Q: What does r2SCAN give for Ra2LaTaO6 (C2/m, monoclinic)?
A: The crystallographic density Dx is 8.60 g/cm^3, the decomposition energy ΔEd (compound minus competing phases) is -46 meV per atom and the cohesion energy is 6.51 eV/atom.

Q: What does r2SCAN give for CsAu2As (Pnma, orthorhombic)?
A: The crystallographic density Dx is 7.60 g/cm^3, the decomposition energy ΔEd (compound minus competing phases) is -12 meV per atom and the cohesion energy is 3.06 eV/atom.

Q: What does r²SCAN+rVV10 give for LuCrSe3 (Pnma)?
A: The crystallographic density Dx is 7.38 g/cm^3, the decomposition energy ΔEd (compound minus competing phases) is 82 meV per atom and the cohesion energy is 4.67 eV/atom.

Q: What does r²SCAN+rVV10 give for RbNa2P (Pmmn)?
A: The crystallographic density Dx is 2.30 g/cm^3, the decomposition energy ΔEd (compound minus competing phases) is 13 meV per atom and the cohesion energy is 2.07 eV/atom.

Task: estimate the r2SCAN result for cobalt pentlandite (Co9S8).
Answer: crystallographic density Dx 5.70 g/cm^3, cohesion energy 4.32 eV/atom and density of states at the Fermi level 0.30 per eV per atom
Measurements on it find a density of 5.22 g/cm³ (cobalt pentlandite, from X-ray cell, natural mineral) and a cohesive energy of 4.23 eV per atom.

Q: What does r²SCAN+rVV10 give for CuCoP2S6 (P-31c)?
A: The crystallographic density Dx is 3.41 g/cm^3, the decomposition energy ΔEd (compound minus competing phases) is 46 meV per atom and the cohesion energy is 3.78 eV/atom.

Q: What does r²SCAN+D4 give for S2O3Cl3 (P-1, triclinic) (no spin)?
A: The crystallographic density Dx is 2.07 g/cm^3.

Task: estimate the r²SCAN+U result for CdFeF6 (C2).
Answer: crystallographic density Dx 4.41 g/cm^3 and decomposition energy ΔEd (compound minus competing phases) 21 meV per atom

Q: What does r²SCAN+rVV10 give for K3Te2Se (P-62m, hexagonal)?
A: The crystallographic density Dx is 3.19 g/cm^3, the decomposition energy ΔEd (compound minus competing phases) is 29 meV per atom and the cohesion energy is 2.77 eV/atom.

Task: estimate the r²SCAN+rVV10 result for Rb2NiC2 (P-3m1, trigonal).
Answer: crystallographic density Dx 3.48 g/cm^3, decomposition energy ΔEd (compound minus competing phases) 124 meV per atom and cohesion energy 4.30 eV/atom

Task: estimate the r²SCAN+rVV10 result for Ca2N (P-3m1, trigonal).
Answer: crystallographic density Dx 2.19 g/cm^3, decomposition energy ΔEd (compound minus competing phases) -75 meV per atom, cohesion energy 4.00 eV/atom and density of states at the Fermi level 0.25 per eV per atom

Task: estimate the r2SCAN result for AlPO4 (P63mc, hexagonal).
Answer: crystallographic density Dx 1.93 g/cm^3, decomposition energy ΔEd (compound minus competing phases) 24 meV per atom and cohesion energy 5.89 eV/atom
Experimentally, AlPO4 (berlinite, P3121) has a density of 2.62 g/cm³ (298 K).

Task: estimate the r2SCAN result for rock-salt MnS.
Answer: crystallographic density Dx 4.18 g/cm^3, decomposition energy ΔEd (compound minus competing phases) 45 meV per atom and cohesion energy 4.17 eV/atom
When MnS (Fm-3m) is measured, the density is 4 g/cm³ and the cohesive energy is 773.7 kJ/mol, or 4.009 eV per atom (298 K).

Task: estimate the r²SCAN+D4 result for N5S5Cl (C2/c, monoclinic).
Answer: crystallographic density Dx 2.19 g/cm^3 and decomposition energy ΔEd (compound minus competing phases) 514 meV per atom

Q: What does rev-vdW-DF2 give for DySI (Pmmn)?
A: The crystallographic density Dx is 5.28 g/cm^3 and the decomposition energy ΔEd (compound minus competing phases) is 8 meV per atom.
As measured, DySI (hexagonal) has a density of 5.23 g/cm³ (X-ray density).

Q: What does r2SCAN give for CaMnSi (P4/nmm)?
A: The crystallographic density Dx is 3.29 g/cm^3, the decomposition energy ΔEd (compound minus competing phases) is -84 meV per atom and the cohesion energy is 3.85 eV/atom.

Task: estimate the r2SCAN result for Rb2SnF6 (P-3m1, trigonal).
Answer: crystallographic density Dx 4.43 g/cm^3 and cohesion energy 4.11 eV/atom

Task: estimate the r²SCAN+rVV10 result for Cs2SiTeO6 (P-31c, trigonal).
Answer: crystallographic density Dx 4.59 g/cm^3 and cohesion energy 4.52 eV/atom

Q: What does r²SCAN+U give for NaFeO2 (Pna21, orthorhombic)?
A: The crystallographic density Dx is 3.39 g/cm^3 and the decomposition energy ΔEd (compound minus competing phases) is -93 meV per atom.
Measurements on NaFeO2 (Pna21) find a density of 3.36 g/cm³ (β, orthorhombic, calculated from X-ray cell).

Q: What does r2SCAN give for GdYb3O4F (R3m, rhombohedral)?
A: The crystallographic density Dx is 10.01 g/cm^3, the decomposition energy ΔEd (compound minus competing phases) is 102 meV per atom and the cohesion energy is 5.87 eV/atom.

Task: estimate the PBE result for Cs3TiCl4F2 (I4/mmm, tetragonal).
Answer: crystallographic density Dx 3.20 g/cm^3, decomposition energy ΔEd (compound minus competing phases) 13 meV per atom and cohesion energy 3.87 eV/atom

Task: estimate the r²SCAN+U result for Li2Co2GeO5 (P-1, triclinic).
Answer: crystallographic density Dx 5.19 g/cm^3 and decomposition energy ΔEd (compound minus competing phases) 36 meV per atom

Task: estimate the r2SCAN result for skutterudite CoAs3 (Im-3, cubic).
Answer: crystallographic density Dx 6.83 g/cm^3, decomposition energy ΔEd (compound minus competing phases) -77 meV per atom and cohesion energy 3.62 eV/atom
Experimentally, CoAs3 (Im-3) has a density of 6.8 g/cm³ (skutterudite).

Q: What does r2SCAN give for LaFeNiAs2 (I-4m2)?
A: The crystallographic density Dx is 7.36 g/cm^3, the decomposition energy ΔEd (compound minus competing phases) is 46 meV per atom, the cohesion energy is 4.61 eV/atom and the density of states at the Fermi level is 0.55 per eV per atom.

Q: What does PBE give for Heusler TiMnCo2 (Fm-3m, cubic)?
A: The crystallographic density Dx is 7.35 g/cm^3, the decomposition energy ΔEd (compound minus competing phases) is -36 meV per atom, the cohesion energy is 5.09 eV/atom and the density of states at the Fermi level is 0.53 per eV per atom.

Q: What does r²SCAN+U give for LiVF6 (R-3, rhombohedral)?
A: The crystallographic density Dx is 2.97 g/cm^3 and the decomposition energy ΔEd (compound minus competing phases) is -61 meV per atom.

Task: estimate the r2SCAN result for NpGa2 (I41/amd, tetragonal).
Answer: crystallographic density Dx 9.55 g/cm^3, decomposition energy ΔEd (compound minus competing phases) 8 meV per atom, cohesion energy 3.89 eV/atom and density of states at the Fermi level 0.57 per eV per atom

Q: What does PBE give for Tl2SnCl6 (Fm-3m, cubic)?
A: The crystallographic density Dx is 4.53 g/cm^3, the decomposition energy ΔEd (compound minus competing phases) is -52 meV per atom and the cohesion energy is 2.82 eV/atom.

Task: estimate the r²SCAN+rVV10 result for Rb3TaS4 (Pnma, orthorhombic).
Answer: crystallographic density Dx 3.73 g/cm^3, decomposition energy ΔEd (compound minus competing phases) -209 meV per atom and cohesion energy 4.39 eV/atom

Task: estimate the r²SCAN+rVV10 result for LiOH·2H2O (Ama2, orthorhombic).
Answer: crystallographic density Dx 1.44 g/cm^3, decomposition energy ΔEd (compound minus competing phases) 16 meV per atom and cohesion energy 3.69 eV/atom

Q: What does r2SCAN give for ordered Ga0.5Al0.5N (R-3m, rhombohedral)?
A: The crystallographic density Dx is 5.88 g/cm^3, the decomposition energy ΔEd (compound minus competing phases) is 348 meV per atom and the cohesion energy is 4.80 eV/atom.

Q: What does PBE give for Ba3CdS4 (I-43m, cubic)?
A: The crystallographic density Dx is 4.92 g/cm^3, the decomposition energy ΔEd (compound minus competing phases) is 139 meV per atom and the cohesion energy is 3.96 eV/atom.